DFT results

| Compound | Space group | Case | Theory | Remark | Harmonic wavenumber [cm-1] | Harmonic wavenumber (D in place of the defect's H) [cm-1] |
|---|---|---|---|---|---|---|
| 4H-SiC | P63mc | Cl on C's site next to interstitial H, 4H polytype, charge +2, Cs symmetry, local vibrational mode: the 2nd highest of 3, a bend or wag of H across its bond to Si | r2SCAN meta-GGA | the structure may be metastable in r2SCAN | 1401 | 1038 |